Formula	Space group	Case	Functional	Remark	Energy of substitution [eV]
Pd-In compound Pd$_3$In$_7$	Im$\bar{3}$m	Ga$_{\mathrm{Pd}}$ center, substituted fraction x = 1/12	optPBE-vdW	doubtful: it includes the strain energy of another functional's geometry	1.73
H1 K1 S1	R3m	Sr$_{\mathrm{K}}$ center, substituted fraction x = 1/12	GGA-PBEsol	-	0.27